First-principles data

Formula; Space group; Functional; Result
BaGeP2S8; C2/m; MACE-MPA-0 (machine-learned potential); formation energy per atom -0.47 eV/atom
FeNi₃; I4/mmm; r2SCAN meta-GGA; "unit cell dimension a 3.515 angstrom; lattice constant c 7.018 angstrom; crystallographic density Dx 8.883 g cm⁻³; average nearest-neighbor distance ⟨dNN⟩ 2.483 angstrom; average distance d_avg from Fe to the 12 nearest atoms 2.484 angstrom"
ScNaF₄; P4/mmm; r2SCAN meta-GGA; formation energy per atom -3.82 eV/atom
Be₂Cd₂Se₃Te; Pm; SG4; directional harmonic mean hole mass ⟨1/mh*⟩⁻¹ 0.263 m_0